## InGaZnO4 in the amorphous phase, O atom (bonded to 2 In, 1 Ga and 1 Zn; 2.87 Å from the defect) at an O vacancy holding one H (charge +1; as H on metal; the missing O was bonded to 3 In and 1 Ga; nearest metals In at 2.2 Å, Ga at 2.3 Å, In at 2.3 Å, In at 2.7 Å and Ga at 3.6 Å)
r²SCAN results
remark: such values missed their lab check; a learned potential made the glass
¹⁷O QCC (C_Q): 4.25 MHz
asymmetry ηQ of the quadrupole coupling tensor: 0.42

## H2SO4-induced splitting of the Si–N bond in a water-solvated silicon nitride cluster (Si(NHSiH3)2F-NHSiH3), 3 further explicit waters, etchant at 1 mol/L, its parts already together, associative path
LC-ωPBE-D3(BJ)/SMD//B3LYP-D4 results
remark: this method missed its lab check; another path, with a much lower barrier, may be taken instead; ωB97M-V's Si-N barriers are far below those from measured etch rates
ΔG‡ at 25 °C (maximum rise in G from the reactants or any prior minimum): 27.9 kJ/mol
log10 k (Eyring, per bond, k in s⁻¹, 25 °C, 1 M preassociated etchant): 7.9

## hexagonal lanthanum oxide, point defect V(O), on the O site with 4 La neighbours at a mean 2.39 Å, net spin 0 μB at charge +2 and 1 μB at charge +1, in a metastable form at charge +1
HISS + one-dimensional multiphonon theory with HSE06 coupling results
remark: from an extrapolated curve; other routes probably dominate; such values missed their lab check badly, and real capture can be far faster
electron capture cross section by direct multiphonon emission at 300 K for the defect in charge state +2: 6.6e-17 cm²

## AlH + NH3 dissociation channel of the isolated AlH(NH3) molecule
PBE0-D3(BJ)//ωB97X-D3(BJ) results
remark: not checked against measurements
D_0: 0.58 eV